{"compound": "(110) surface of ZnF2 with one extra ZnF2 unit", "system": "reaction Zn(CH3)* + F* → ZnF(CH3)(g) at the added Zn atom (originally bonded to 5 F), A = 1.65 nm² per surface cell", "method": "r2SCAN+rVV10", "remark": "not checked against measurements", "energy cost of releasing the etch product from the surface into the gas phase [eV]": 1.76}
{"compound": "LaF3(0001) surface", "system": "reaction LaH2* + F* → La vacancy + LaH2F(g) at a top La atom (originally bonded to 9 F), A = 1.33 nm² per surface cell", "method": "rev-vdW-DF2//r2SCAN+rVV10", "remark": "not checked against measurements", "energy cost of releasing the etch product from the surface into the gas phase [eV]": 5.82}
{"compound": "β-ZrF4(-111) surface", "system": "reaction ZrCl2* + 2 F* → Zr vacancy + ZrF2Cl2(g) at a top Zr atom (originally bonded to 6 F), A = 1.80 nm² per surface cell", "method": "ωB97M-V//r2SCAN+rVV10", "remark": "not checked against measurements", "energy cost of releasing the etch product from the surface into the gas phase [eV]": 2.36}
{"compound": "fluorinated α-Al2O3(0001) with 15.3 F/nm²", "system": "reaction AlH* + 2 F* → Al vacancy + AlHF2(g) at a top Al atom (originally bonded to 3 O and 3 F), A = 1.37 nm² per surface cell", "method": "RPBE//r2SCAN+rVV10", "remark": "not checked against measurements", "energy cost of releasing the etch product from the surface into the gas phase [eV]": 2.19}
{"compound": "chlorinated monoclinic HfO2(-111), with 9.2 Cl per nm²", "system": "reaction Hf(HCOO)3* + Cl* → Hf vacancy + HfCl(HCOO)3(g) at a top Hf atom (originally bonded to 4 O and 3 Cl), 1.31 nm² cell", "method": "rev-vdW-DF2//r2SCAN+rVV10", "remark": "not checked against measurements; includes the strain of a crowded layer; may include a rearrangement of the surface", "energy cost of releasing the etch product from the surface into the gas phase [eV]": 2.73}
{"compound": "SnF4(001) surface", "system": "reaction Sn(NMe2)2* + 2 F* → Sn vacancy + SnF2(NMe2)2(g) at a top Sn atom (originally bonded to 6 F), A = 1.65 nm² per surface cell", "method": "rev-vdW-DF2//r2SCAN+rVV10", "remark": "not checked against measurements; a state may be metastable", "energy cost of releasing the etch product from the surface into the gas phase [eV]": 3.75}
{"compound": "β-ZrF4(100) with one added ZrF4 unit", "system": "reaction Zr(hfac)4* → Zr(hfac)4(g) at the added Zr atom (originally bonded to 6 F), 1.54 nm² cell", "method": "r2SCAN+rVV10", "remark": "not checked against measurements; a state may be metastable; crowded by its periodic images", "energy cost of releasing the etch product from the surface into the gas phase [eV]": 2.28}
{"compound": "fluorinated monoclinic HfO2(-111) surface at a F coverage of 18.3 nm⁻²", "system": "reaction Hf(acac)3* + F* → Hf vacancy + HfF(acac)3(g) at a top Hf atom (originally bonded to already come out onto the surface, 6.3 Å from its site, and has 6 F), for a reconstructed variant of the surface, lateral cell area 1.31 nm²", "method": "rev-vdW-DF2//r2SCAN+rVV10", "remark": "not checked against measurements; crowded by its periodic images; the surface has many rebuilt forms, and lower ones may exist; the surface is metastable, as it has a lower form", "energy cost of releasing the etch product from the surface into the gas phase [eV]": 3.58}
{"compound": "F-terminated wurtzite ZnO(10-10) with 11.9 F/nm²", "system": "reaction Zn(DME)* + 2 F* → Zn vacancy + ZnF2(DME)(g) (DME = 1,2-dimethoxyethane) at a top Zn atom (originally bonded to 4 F and 1 O), A = 1.34 nm² per surface cell", "method": "HSE06-D3(BJ)//r2SCAN+rVV10", "remark": "not checked against measurements; the surface is metastable, as it has a lower form", "energy cost of releasing the etch product from the surface into the gas phase [eV]": 2.76}
{"compound": "Mo(110) with an adatom", "system": "reaction Mo(CO)5* → Mo(CO)5(g) at the added Mo atom (originally bonded to 4 Mo), A = 1.75 nm² per surface cell", "method": "RPBE//r2SCAN+rVV10", "remark": "not checked against measurements; a ligand lies nearer to the terrace than to the adatom; a state may be metastable", "energy cost of releasing the etch product from the surface into the gas phase [eV]": 3.89}
{"compound": "HfOF2 in the amorphous phase", "system": "reaction HfBr* + 3 F* → Hf vacancy + HfF3Br(g) at a top Hf atom (originally bonded to 6 F), A = 1.39 nm² per surface cell", "method": "HSE06-D3(BJ)//r2SCAN+rVV10", "remark": "not checked against measurements; one site of one small amorphous model", "energy cost of releasing the etch product from the surface into the gas phase [eV]": 2.50}
{"compound": "LaCl3(10-10) surface", "system": "reaction LaH3* → La vacancy + LaH3(g) at a top La atom (originally bonded to 8 Cl), A = 1.96 nm² per surface cell", "method": "ωB97M-V//r2SCAN+rVV10", "remark": "not checked against measurements", "energy cost of releasing the etch product from the surface into the gas phase [eV]": 5.83}
{"compound": "CdF2(111) surface", "system": "reaction CdCl* + F* → Cd vacancy + CdFCl(g) at a top Cd atom (originally bonded to 7 F), A = 1.50 nm² per surface cell", "method": "RPBE//r2SCAN+rVV10", "remark": "not checked against measurements", "energy cost of releasing the etch product from the surface into the gas phase [eV]": 2.16}
{"compound": "α-PdCl2(110)", "system": "reaction Pd* + 2 Cl* → Pd vacancy + PdCl2(g) at a top Pd atom (originally bonded to 4 Cl), 1.55 nm² cell", "method": "r2SCAN+rVV10", "remark": "not checked against measurements; another spin state is close in energy", "energy cost of releasing the etch product from the surface into the gas phase [eV]": 5.25}
{"compound": "AlOF in the amorphous phase", "system": "reaction Al(CH3)* + 2 F* → Al vacancy + AlF2(CH3)(g) at a top Al atom (originally bonded to 4 F and 2 O), for a reconstructed variant of the surface, lateral cell area 1.39 nm²", "method": "HSE06-D3(BJ)//r2SCAN+rVV10", "remark": "not checked against measurements; one site of one small amorphous model", "energy cost of releasing the etch product from the surface into the gas phase [eV]": 4.90}
{"compound": "fluorine-passivated β-Ga2O3(010) with 11.6 fluorine atoms per nm²", "system": "reaction GaH* + 2 F* → Ga vacancy + GaHF2(g) at a top Ga atom (originally bonded to 3 F and 2 O), A = 1.37 nm² per surface cell", "method": "r2SCAN+rVV10", "remark": "not checked against measurements; a state may be metastable; the surface is metastable, as it has a lower form", "energy cost of releasing the etch product from the surface into the gas phase [eV]": 4.39}